Computed values

Task: estimate the r2SCAN+rVV10 result for GaMe3 adsorbed on hydroxylated α-Al2O3(0001), with 15.3 bridging OH per nm² (coverage 0.73 per nm², intact).
Answer: shortest bond from adsorbate Ga to surface O 2.12 Å and largest change in Ga-C bond length on adsorption 0.036 Å

Task: estimate the r2SCAN+rVV10 result for GaMe3 adsorbed on α-cristobalite SiO2(101) with 4.9 single silanols per nm² (coverage 0.61 per nm², intact).
Answer: shortest bond from adsorbate Ga to surface O 2.26 Å and largest change in Ga-C bond length on adsorption 0.023 Å

Task: estimate the r2SCAN+rVV10 result for GaEt3 adsorbed on Ir(111), with a quarter layer of O in fcc hollows (2×2) (coverage 0.98 per nm², intact) (remark: at best metastable, as a reacted form is lower in r2SCAN+rVV10).
Answer: shortest bond from adsorbate Ga to surface O 2.05 Å, shortest bond from adsorbate H to surface Ir 2.00 Å, largest change in C-H bond length on adsorption 0.047 Å, largest change in Ga-C bond length on adsorption 0.028 Å and largest change in C-C bond length on adsorption -0.014 Å

Q: What does r2SCAN+rVV10 give for GaMe3 adsorbed on hydroxylated monoclinic HfO2(-111), with 2.3 terminal OH and 2.3 bridging OH per nm² (coverage 0.76 per nm², intact)?
A: The shortest bond from adsorbate Ga to surface O is 2.07 Å, the largest change in Ga-C bond length on adsorption is 0.043 Å and the largest change in C-H bond length on adsorption is 0.014 Å.

Q: What does r2SCAN+rVV10 give for GaEt3 adsorbed on bare bixbyite In2O3(111) (coverage 0.56 per nm², intact)?
A: The shortest bond from adsorbate Ga to surface O is 2.01 Å, the largest change in Ga-C bond length on adsorption is 0.103 Å and the largest change in C-H bond length on adsorption is 0.013 Å.

Q: What does r2SCAN+rVV10 give for GaMe3 adsorbed on hydroxylated anatase TiO2(001), with 4.7 terminal OH per nm² (coverage 0.78 per nm², intact) (remark: the real surface's reconstruction is left out)?
A: The shortest bond from adsorbate Ga to surface O is 2.13 Å and the largest change in Ga-C bond length on adsorption is 0.024 Å.

Task: estimate the r2SCAN+rVV10 result for GaMe3 adsorbed on bare β-Ga2O3(010) (coverage 0.73 per nm², intact) (remark: the surface is metastable, as it has a lower form; at best metastable, as a reacted form is lower in r2SCAN+rVV10).
Answer: shortest bond from adsorbate Ga to surface O 2.04 Å, largest change in Ga-C bond length on adsorption 0.042 Å and largest change in C-H bond length on adsorption 0.011 Å